Calculated properties

With MACE-MPA-0 (machine-learned potential), we obtain for the (110) surface of MgNi2Ga in Fm-3m (4.1 Å film) a surface energy of 1.0 J/m².